LiNbO3-type FeScO3 / r2SCAN+U with spin-orbit coupling / canting angle 0.47 deg / weak ferromagnetic moment per magnetic atom 0.041 Bohr magnetons
CaTcO3 [Pnma] / r2SCAN with spin-orbit coupling / canting angle 1.39 deg / weak ferromagnetic moment per magnetic atom 0.062 Bohr magnetons